DD-r2SCAN gives N replacing O in baddeleyite (zirconium oxide) (3-fold Zr-coordinated O site, mean distance 2.09 Å, total magnetic moment 0 μB for q = +5 and 1 μB for q = +4) (remark: it has rearranged away from the named sites; the host also self-traps holes; such values missed their lab check) a vertical photoionization energy (hole release from charge +5) of 2.51 eV.